α-cristobalite SiO2(101) with 4.9 F per nm², then modified (added HF: 1.2 per nm²), recoil ejection of H2O from the surface, kick along the outward normal to the group H2O as a whole, which has no covalent bonds to the surface and whose O lies 0.46 Å below the highest atom, 1.63 nm² cell at 0 K by r2SCAN molecular dynamics (remark: not checked against measurements) -> outward kinetic energy left to the H2O once it has escaped (estimated after a recoil of 0.4026 eV) 0.15 eV, outward kinetic energy left to the H2O once it has escaped (estimated after a recoil of 0.671 eV) 0.40 eV